Pt2Te3 (R-3m), at 600 K
functional: r²SCAN+rVV10
frequency ω at which the normalized cumulative κ_L reaches 50%: 55 1/cm
frequency ω at which the normalized cumulative κ_L reaches 90%: 91 1/cm